Compound, Symmetry, Method, Heat of formation [eV/atom]
tetragonal Sr3BaCl8, I4/mmm, r²SCAN+rVV10, -2.94
triclinic Pd16SbP5, P-1, DFT-r2SCAN, -0.48
C14 Laves phase Os2Gd, -, DFT-r2SCAN, -0.25
tetragonal Pt2Pd3, I4/mmm, DFT-r2SCAN, -0.02
tetragonal RhNiMg4, P4/mmm, DFT-r2SCAN, -0.25
RbHgPuTe3, P21/m, r²SCAN+rVV10, -1.01
orthorhombic AuAgBaTe2, Cmme, r²SCAN+rVV10, -0.81
PdCu4Au, F-43m, DFT-r2SCAN, -0.03
monoclinic AuSc5, C2/m, DFT-r2SCAN, -0.25
cubic IrCrTi2, Fm-3m, DFT-r2SCAN, -0.58
TiCuGeAs, P4/nmm, DFT-r2SCAN, -0.46
LaFeAl, C2/m, DFT-r2SCAN, -0.17